First-principles data

the copper titanium germanide CuTiGe in P6₃mc, #186 was studied in PBEsol (remark: without LO-TO splitting), where its ω_max(Γ) equals 280 1/cm.

Within PET-OMat-S (machine-learned potential), RhPd₈ intermetallic in I4/mmm, #139 (remark: without LO-TO splitting) is found to have an ω_max(Γ) of 186 1/cm.

Within PBEsol, ordered In₀.₆Ga₀.₄P₀.₈Sb₀.₂ in Cm, #8 (remark: without LO-TO splitting) is found to have an ω_max(Γ) of 352 1/cm.

Within PBEsol, MoIr₄Cu₃Al₄ intermetallic in C2, #5 (remark: without LO-TO splitting) is found to have an ω_max(Γ) of 393 1/cm.

Within MEAM (force field), MnCo₂ intermetallic in Cmcm, #63 (remark: without LO-TO splitting) is found to have an ω_max(Γ) of 262 1/cm.

Within PBEsol, Ru2CoAg in P3m1 (remark: without LO-TO splitting) is found to have an ω_max(Γ) of 291 1/cm.

Hf3Cr2N5 in I4/mmm was studied in SevenNet-l3i5 (machine-learned potential) (remark: without LO-TO splitting), where its ω_max(Γ) equals 578 1/cm.

HgZn₂S₂Se in R3m, #160 was studied in Stillinger-Weber (force field) (remark: without LO-TO splitting), where its ω_max(Γ) equals 451 1/cm.

Within PBEsol, V5Cr in P63/mmc (remark: without LO-TO splitting) is found to have an ω_max(Γ) of 433 1/cm.

Within PBEsol, CsRbCd2P2 in P-3m1 (remark: without LO-TO splitting) is found to have an ω_max(Γ) of 271 1/cm.

Sr2CaAg6 in P6/mmm was studied in PBEsol (remark: without LO-TO splitting), where its ω_max(Γ) equals 168 1/cm.

Zr₃Co₂Cu intermetallic in P4/mmm, #123 was studied in MACE-MPA-0 (machine-learned potential) (remark: without LO-TO splitting), where its ω_max(Γ) equals 172 1/cm.

Within PBEsol, the yttrium copper phosphide YCu₄P₂ in P4₂/mnm, #136 (remark: without LO-TO splitting) is found to have an ω_max(Γ) of 347 1/cm.

Within PET-OMat-S+D3(BJ) (machine-learned potential), Ga₅NPAs₃ in Cm, #8 (remark: without LO-TO splitting) is found to have an ω_max(Γ) of 550 1/cm.

the scandium hafnium nitride ScHf₄N₄ in I4/m, #87 was studied in PET-OMat-S (machine-learned potential) (remark: without LO-TO splitting), where its ω_max(Γ) equals 545 1/cm.

IrPTe in Pmn21 was studied in SOGGA (remark: without LO-TO splitting), where its ω_max(Γ) equals 423 1/cm.

the rubidium potassium selenide RbKSe₅ in Cm, #8 was studied in PET-OMat-S (machine-learned potential) (remark: without LO-TO splitting), where its ω_max(Γ) equals 241 1/cm.

Within PET-OMAD-S (machine-learned potential), Zr4AlAs in P4/mcc (remark: without LO-TO splitting) is found to have an ω_max(Γ) of 344 1/cm.

Within rVV10, the manganese tantalum fluoride MnTa₂F₁₂ in P-1, #2 (remark: without LO-TO splitting) is found to have an ω_max(Γ) of 695 1/cm.

Within PBEsol, BaPd₂Ga intermetallic in Pmmn, #59 (remark: without LO-TO splitting) is found to have an ω_max(Γ) of 232 1/cm.

the molybdenum manganese arsenide MoMnAs in F-43m, #216 was studied in PBEsol (remark: without LO-TO splitting), where its ω_max(Γ) equals 289 1/cm.

Within PBEsol, Zr3Ir2PdAl3 in P-62m (remark: without LO-TO splitting) is found to have an ω_max(Γ) of 332 1/cm.

Within MEAM (force field), Co₂Pt₇ intermetallic in Fmmm, #69 (remark: without LO-TO splitting) is found to have an ω_max(Γ) of 195 1/cm.

the thallium zirconium bromide Tl₂ZrBr₆ in C2/m, #12 was studied in LDA (remark: without LO-TO splitting), where its ω_max(Γ) equals 231 1/cm.

InAlSe2 in Cc was studied in PET-OMAD-S (machine-learned potential) (remark: without LO-TO splitting), where its ω_max(Γ) equals 362 1/cm.

Within PET-OMat-S (machine-learned potential), the cobalt gallium germanide CoGaGe in F-43m, #216 (remark: without LO-TO splitting) is found to have an ω_max(Γ) of 213 1/cm.

the platinum palladium germanide PtPd₂Ge₄ in R-3m, #166 was studied in PET-MAD-S 1.6 (machine-learned potential) (remark: without LO-TO splitting), where its ω_max(Γ) equals 220 1/cm.

the zirconium tin sulfide ZrSn₄S₁₀ in C2/m, #12 was studied in PET-OMAD-S+D3(BJ) (machine-learned potential) (remark: without LO-TO splitting), where its ω_max(Γ) equals 338 1/cm.

ordered GeS₀.₄Se₀.₄Te₀.₂ in R3m, #160 was studied in PET-OMat-S (machine-learned potential) (remark: without LO-TO splitting), where its ω_max(Γ) equals 259 1/cm.

Within PET-OMat-S (machine-learned potential), MgRhZn intermetallic in I4/mmm, #139 (remark: without LO-TO splitting) is found to have an ω_max(Γ) of 250 1/cm.

Within PBEsol, the silver tin antimonide Ag₄SnSb in P4/mmm, #123 (remark: without LO-TO splitting) is found to have an ω_max(Γ) of 148 1/cm.

Within PET-OMat-S (machine-learned potential), Ni₈Al intermetallic in I4/mmm, #139 (remark: without LO-TO splitting) is found to have an ω_max(Γ) of 335 1/cm.